Formula	Space group	System	Method	Remark	Result
BaSrTiSnO6	F-43m	-	DFT (r2SCAN)	doubtful	mean electron effective mass 3.24 electron masses
tetragonal AlB4N4As	I-4m2	neutral antisite Al on the As sublattice (Al_As), 50-site supercell, all Δμ = 0 relative to the elemental phases	DFT (r2SCAN)	-	formation energy 0.7 eV
Fe3CuSb12	R-3	-	DFT (PBEsol)	-	density of states within about 0.4 eV of the Fermi level 0.655 states/eV per atom; spin polarisation near the Fermi level -21.85 %; largest spin moment on one atom 0.305 μB
monoclinic Pd3PtO2Cl4	C2/m	-	DFT (PBEsol)	-	formation energy -0.4 eV per atom
PtZnIn	-	thin film exposing the (110) face, approximately 11 Å thick, with Ga on the outermost In sites	DFT-LDA	doubtful	density of states within about 0.2 eV of the Fermi level 0.449 states/eV per atom
trigonal RuRhCoAl	P3m1	-	DFT (r2SCAN)	-	volume 13 Å³ per atom
tetragonal ordered Si0.5Ge0.5	P-4m2	Bi dopant on a Ge site (Bi_Ge) (next to 4 Si), 1 of 32 replaced	DFT (r2SCAN)	-	lattice constant a 3.943 Å; lattice constant c 11.11 Å; mean distance from the doped site to its 4 nearest neighbours 2.647 Å; change in volume per atom 1.075 %
LaTiGe3	P63/mmc	neutral La vacancy, 30-atom cell	HISS	-	density of states within about 0.4 eV of the Fermi level 0.175 states/eV per atom